DFT results

Al2GaInO6 (space group R3, #146) by r2SCAN => energy of mixing ΔE_mix (reference states: GaAlO3 and InAlO3, both in space group R3) 3.182 meV atom⁻¹